Simulation summary

At the PBEsol with the coupling to phonons level, L10 PtZn in P4/mmm shows an electronic heat capacity coefficient γel of 1.18 mJ/(mol K²).
According to PBEsol with the coupling to phonons, B1 Be1 Zr1 in P-6m2 has an electronic heat capacity coefficient γel of 3.63 mJ/(mol K²).